Computed values

r2SCAN predicts that an O atom (bonded to 1 Ga and 2 Zn; 3.32 Å from the defect) at an O vacancy holding one H (charge -1; as H on metal; the missing O was bonded to 1 Ga and 2 Zn; nearest metals Ga at 1.8 Å, Zn at 2.1 Å, Zn at 2.6 Å, In at 2.9 Å and Ga at 3.1 Å) in low-density a-InGaZnO$_4$ (ρ = 5.53 g/cm³) (remark: such values missed their lab check; a learned potential made the glass; the structure isn't a minimum in HSE06; it may ionize in a larger cell; metals trap two of the electrons, and in HSE06 such forms are almost never as stable as charge +1; includes a lasting rearrangement of the glass; the sign means little, as η is near 1) has a quadrupole coupling C_Q of ¹⁷O of -4.81 MHz and a field-gradient asymmetry η of 0.93.